We ran evGW0@PBEsol on Cs2CaCd2Te4 [C2/m] and found that its calculated bandgap energy is 2.49 eV.
When ZnGa2GeN4 [I-42m] (+1.5% biaxial strain in the (001) plane) is calculated with DFT (PBEsol), the strain energy is 3.609 meV/atom and the average in-plane stress (tensile positive) is 3.496 GPa.
When GaS [R-3m] (-1.5% uniaxial strain along [0001]) is calculated with r2SCAN+D3(BJ), the average Poisson strain is 0.122 %.
When the barium silver antimonide Ba2AgSb [R3m] is calculated with DFT (PBEsol), the θD from the mean sound velocity is 127.4 K.
When intermetallic VAu5 [P2/m] (+1.5% biaxial strain in (001), no Poisson relaxation) is calculated with HSEsol, the total magnetic moment per atom is 0.00 μ_B/atom.
We ran rVV10 on ZrPt2S2Te4 [P3m1] and found that its density of states within about 0.2 eV of the Fermi energy is 0.473 states/eV per atom.
We ran DFT (PBEsol) on B6P2AsSb3 [P3m1] and found that its bulk modulus is 125 GPa.
We ran DFT (PBEsol) on intermetallic PdPtAgGa [I4/mmm] ((001) biaxial strain, ε = +2%) and found that its calculated bandgap energy is 0.00 eV.
When TiTaWAl [F-43m] is calculated with EAM (force field), the speed of sound (longitudinal, polycrystalline) is 4.575 km s⁻¹, the polycrystalline transverse sound velocity is 2.115 km s⁻¹ and the θD from the mean sound velocity is 272.0 K.
When Mg2PbGeBi4 [I-4] is calculated with SCAN+rVV10, the mean atomic volume is 35.8 Å3/atom.
We ran r2SCAN+D3(BJ) on InBiSe2Te [Cm] and found that its maximum zone-centre vibrational frequency of the computational cell is 182.2 1/cm.
We ran DFT (PBEsol) on the beryllium cadmium zinc sulfide BeCd2ZnS4 [R3m] ([11-20] axis strained uniaxially by +2.4%) and found that its strain energy is 2.207 meV/atom and its uniaxial normal stress (compression negative) is 1.424 GPa.